Simulation summary

## tetragonal Au$_{3}$InSb$_{2}$ (100) surface in #139, 5.9-Å-thick slab
DFT-HSE06 results
calculated band gap: 0.00 eV

## TaAu2 in Cmmm
DFT-HSE06 results
atomic volume: 17.1 A^3/atom

## 2H delafossite CuAlO$_{2}$ (10$\bar{1}$0) surface, 9.9-Å-thick slab
BEEF-vdW results
E$_{vac}$ − E$_{VBM}$: 5.09 eV

## tetragonal Nb$_{8}$Ru (101) surface in #139, 6.1-Å-thick slab
WC results
remark: doubtful: it includes the strain energy of another functional's geometry
surface formation energy: 2.95 J/m²